Q: What does DFT-PBEsol give for Sc₂Au₂O₃Se₃ in C2, No. 5 (uniaxial ε_[100] = +1%, ε_⊥ = 0)?
A: The energy relative to the unstrained structure is 0.998 meV/atom and the uniaxial stress σ (positive in tension) is 2.023 GPa.

Task: estimate the MEAM (force field) result for rock-salt NbC in Fm-3m (+0.75% biaxial strain in the (001) plane) (remark: without LO-TO splitting).
Answer: highest-frequency Γ mode without LO–TO splitting 545 cm-1
Experimentally, unstrained NbC (Fm-3m) has a zone-centre TO phonon of 17 THz (zone-centre optical mode, TO and LO not distinguished).

Task: estimate the DFT-PBEsol result for Pt6GeSi2 in P31m (remark: doubtful: the cell's symmetry or starting geometry may have kept it from a lower structure).
Answer: electronic density of states near the Fermi level (within about 0.2 eV) 0.183 states/eV per atom

Q: What does DFT (LDA) give for Mg₆SeTe₅ in Cmmm, No. 65?
A: The calculated lowest direct band-gap energy E_dir is 0.389 eV.